DFT results

| crystal | space group | case | method | remark | result |
|---|---|---|---|---|---|
| half-Heusler VCoGe | - | As_Ge center, 1 out of 8 | r2SCAN+rVV10 | doubtful: the moment doesn't fit the electron count, so bands are partly filled on this k-mesh | total spin magnetic moment of the cell 0.635 Bohr magnetons; maximum atom-resolved spin moment 0.304 Bohr magnetons |
| Zr2PtSi2 | Immm | - | PBEsol | - | bulk modulus 178 GPa |
| Zr₆RhAs₂ | P31m, trigonal | neutral As_Zr center (14-fold site), 27-atom simulation cell | r2SCAN | - | D(E) averaged from about 0.4 eV below to about 0.4 eV above E_F 0.661 states/eV per atom |
| TiCoAl₂ | R3̄m, rhombohedral | (112̄0) surface plane, film 4.1 angstroms in thickness | r2SCAN | - | WF 4.02 eV |
| La2Ni2Ga | P4/mbm | - | r2SCAN | - | calculated bandgap 0.00 eV |
| PtTe₂ | P6₃mc, hexagonal | two-dimensional structure, 4L | HISS+SOC | - | D(E) averaged from about 0.2 eV below to about 0.2 eV above E_F 0.196 states/eV per atom |
| Cd4Zn3S4Se3 | R3m | neutral Zn interstitial, 42-atom cell, from the pure elements | PET-OMat-S (machine-learned potential) | - | E_form 2.02 eV |
| CoNi₄Al₃ | Cmmm, orthorhombic | - | LDA | doubtful: it includes the strain energy of another functional's geometry | enthalpy of formation -0.53 eV atom⁻¹ |
| ZrIn₂ | I4₁/amd, tetragonal | (001) surface plane, film 6.8 angstroms in thickness | HSE06 | doubtful | D(E) averaged from about 0.2 eV below to about 0.2 eV above E_F 0.404 states/eV per atom |
| LaY2Pd9 | P4/mmm | Cu substituting for Pd (site 2 of 4), 1 in 18 | HSE06 | - | D(E) averaged from about 0.4 eV below to about 0.4 eV above E_F 0.194 states/eV per atom |
| Hf₂VC₃ | I4/mmm, tetragonal | (001) surface plane, film 13.3 angstroms in thickness | HSE06 | - | D(E) averaged from about 0.2 eV below to about 0.2 eV above E_F 0.205 states/eV per atom |
| Ba₃SrNb₂O₉ | P3̄m1, trigonal | Au_Nb center, 1 out of 4 | GW (G0W0@r2SCAN) | - | calculated widest gap in the density of states around E_F 4.039 eV; calculated electronic gap between occupied and empty levels 4.039 eV |